DFT results

zero-bias junction of FE Hf₀.₅Zr₀.₅O₂(001) (Pca2_1) with Ti-terminated TiN(111) on both sides, 8 cation planes thick, ordered alloy, rock-salt TiN strained to fit the film, abrupt single-domain model, polarization counted from cubic fluorite, with Hf in place of all the outermost cations at its top interface, polarized toward the top interface by r2SCAN+rVV10 (remark: not checked against measurements) => ratio of the out-of-plane polarization in the middle of the film to that of the bulk 100 %